First-principles data

At the r2SCAN level, hexagonal B₄GdIr₆La [P6/mmm] shows a max. atomic moment of 7.04 μB, a net magnetization of 0.50 T, a magnitude of the spin polarization at the Fermi level of 2 % and an energy gain of the FM state over the most stable alternative spin configuration of 0.0 meV per magnetic atom.
At the r2SCAN level, tetragonal GdPd₄ [I4/m] (remark: the magnetic order is undecided) shows a max. atomic moment of 7.03 μB, a net magnetization of 0.97 T, a magnitude of the spin polarization at the Fermi level of 10 % and an energy gain of the FM state over the most stable alternative spin configuration of 3 meV per magnetic atom.